DFT results

Ru(0001) with 1 ML of H in fcc sites, surface Ru atom (bonded to 2 H and 9 Ru; level with the adsorbate-free surface's top heavy atom; one of 3 alike) beside reacted SiMe3(NEt2) (turned into C7H20NSi (with H from the slab, with no bond to the surface)), coverage 0.99 per nm²; RPBE ΔSCF on r²SCAN+rVV10 geometries (remark: its lab check passed, but had no case like this; other products may be lower); Ru 3d5/2 core-level binding energy (CLBE, Fermi-level reference, aligned to one measured peak): 279.73 eV; Ru 3d5/2 chemical shift referenced to the substrate's own Ru 3d5/2 line: -0.26 eV